Calculated properties

compound & space group & functional & density ρ [g/cm³] & energy relative to the most stable decomposition products [meV/atom] & total DOS at the Fermi energy [per eV per atom] \\
\hline
GaZnY & P6₃/mmc & DFT (r2SCAN) & 6.17 & 24 & 0.39 \\